First-principles data

Q: What does r²SCAN give for interstitial Ag at the 30° Shockley partial in Si (Fd-3m) (Burgers vector 1/6⟨112⟩, line along ⟨110⟩, glide plane (111), core structure: glide set, with its core atoms paired along the line, one defect per 15.4 Å of line) (remark: this method missed its lab check)?
A: The binding energy to the dislocation (positive if they attract, charge +1) is 1.33 eV.